Computed values

According to DFT (r2SCAN), Nb substituting for Ti in TiAl3 (C2/m) (1 in 9) has a lattice constant a of 5.043 Å, a unit-cell parameter b of 2.912 Å, a unit-cell edge length c of 9.114 Å, an average nearest-neighbor distance at the 12-coordinate dopant site of 2.862 Å and a volumetric strain based on volume per atom of 0.258 %. According to DFT-PBEsol, VNbO4(001) (P2/c) (film 10.0 angstroms in thickness) has a computed band gap of 0.00 eV. According to DFT (r2SCAN), SnSiGe2(10-10) (P-3m1) (film thickness: 3.6 Å, termination: H) has a nucleus-to-nucleus film thickness excluding hydrogen atoms of 2.390 Å and a smallest separation between two non-hydrogen atoms of 2.330 Å. According to SCAN+rVV10, zinc diarsenide(001) (P4_32_12) (film 14.5 angstroms in thickness) (remark: doubtful: it includes the strain energy of another functional's geometry) has a surface energy per unit area of 0.53 J m-2. At the PET-MAD-S 1.6+D3(BJ) (machine-learned potential) level, a sheet of PdPS (Pbcn) (1 layer) shows a cleaving energy of 0.50 J m-2. According to DFT-PBEsol, Ti4AuC2As(11-20) (P-6m2) (film 4.6 angstroms in thickness) has a surface energy per unit area of 2.29 J m-2. At the HSE03 level, MgCdZnS3(10-10) (P6_3mc) (film 10.3 angstroms in thickness) shows a computed band gap of 0.83 eV. According to SevenNet-0+D3(BJ) (machine-learned potential), Zn3Sn2SiO9 (C2) has a volume per atom of 15.6 Å³ per atom. At the HSE06+D3(BJ) level, a neutral missing P atom (VP) in AlBNP (R3m) (calculated in a cell of 64 atoms) shows a computed largest spacing between adjacent energy levels near the Fermi level of 1.354 eV and a computed energy gap between occupied and unoccupied states of 0.000 eV. According to DFT (r2SCAN), MoIr3(10-10) (P6_3/mmc) (film 9.5 angstroms in thickness) has a nearest-neighbor distance averaged over all atoms of 2.662 Å, a distance between the top and bottom atomic planes of the slab of 7.701 Å and a smallest interatomic separation of 2.649 Å. At the N12-SX level, RbO4Br(100) (Pnma) (film 9.4 angstroms in thickness) shows a computed band gap of 5.78 eV. At the DFT-PBEsol level, the (101) surface of Fe5Al4Si (P4/mmm) (5.5 Å film) shows a work function Φ of 4.06 eV. At the DFT (r2SCAN) level, Pt substituting for Al (site 4 of 7) in MoAl4 (Cm) (1 in 24) shows a substitution energy E_sub of -0.95 eV. At the DFT-PBEsol level, lithium aluminum selenide(110) (I-42d) (film 8.3 angstroms in thickness) shows a surface energy per unit area of 0.53 J m-2. According to r²SCAN+D4, a neutral Si vacancy (site 4 of 5) in Si5C7 (Pm) (24-atom cell) has a computed largest spacing between adjacent energy levels near the Fermi level of 1.165 eV and a computed energy gap between occupied and unoccupied states of 1.165 eV. At the B1WC level, MgAgCl3 (P21/m) shows a computed largest spacing between adjacent energy levels near the Fermi level of 4.151 eV and a computed energy gap between occupied and unoccupied states of 4.151 eV. According to DFT (LDA), Se-site P (PSe) (site 4 of 4) in Ta2NbMoSe8 (Imm2) (1/16 substitution) (remark: doubtful: the cells may differ in a second way, such as a distortion that only some of them made, so their differences needn't come from the stated change) has a density of states within about 0.4 eV of the Fermi energy of 0.571 states/eV per atom. At the HSE03 level, Cu3AgBi2O8 (P-1) shows a magnetic moment of 0.14 Bohr magnetons per atom. According to hybrid DFT (HSE06), Hf-site Re (ReHf) in hafnium germanate (I4_1/a) (1/10 substitution) has a lattice constant a of 4.846 Å, a unit-cell edge length c of 10.44 Å, an average nearest-neighbor distance at the 8-coordinate dopant site of 2.151 Å and a volumetric strain based on volume per atom of -0.866 %. At the PBEsol+SOC level, a (100) film of PdNi4 (~7 Å slab cut parallel to {211} of the cubic parent structure, with Fe occupying the outermost Ni sites) shows a density of states within about 0.2 eV of the Fermi energy of 1.305 states/eV per atom, a maximum site-projected spin moment of 2.950 Bohr magnetons and a maximum magnitude of the site-projected orbital moment of 0.060 Bohr magnetons. At the TM level, RbAu2PSe4(010) (I222) (film 12.0 angstroms in thickness) shows an electron affinity χ of 3.48 eV. According to HISS, Ge substituting for Si (5-fold site) in Ca2Pd4SnSi3 (P-4m2) (1 in 12) has a density of states within about 0.4 eV of the Fermi energy of 0.357 states/eV per atom. At the DFT (r2SCAN) level, Si-site Al (AlSi) (site 1 of 4) in HfW2TiSi4 (Pm) (1/16 substitution) shows a substitution energy E_sub of 0.60 eV. At the r²SCAN+rVV10 level, the (110) surface of Ca4PbTe5 (I4/mmm) (9.5 Å film) shows a valence band maximum below the vacuum level of 4.60 eV.